First-principles data

| formula | symmetry | method | E_f [eV atom⁻¹] |
|---|---|---|---|
| KIrBi | P213 | DFT (r2SCAN) | 0.14 |
| spinel Y2CdSe4 | Fd-3m | DFT (r2SCAN) | -1.78 |